- GeSiN2S (P21/c): r2SCAN+rVV10 net moment 0.00 μB per atom
- NiAlO2 (C2/m): r²SCAN net moment 0.00 μB per atom
- Y2Sc2ZrP3 (P21/c): r²SCAN (remark: the magnetic order is undecided) net moment 0.05 μB per atom
- Sc2TiSi (P42/n): r²SCAN net moment 0.48 μB per atom
- ScInHfS5 (C2/c): r2SCAN+rVV10 net moment 0.00 μB per atom
- YBiOS2 (P4/nmm): vdW-DF3-opt2 net moment 0.00 μB per atom
- LaMn3AlN4 (Pmm2): r²SCAN net moment 0.12 μB per atom
- MgTi5Cr6Ge6 (Amm2): r²SCAN net moment 0.66 μB per atom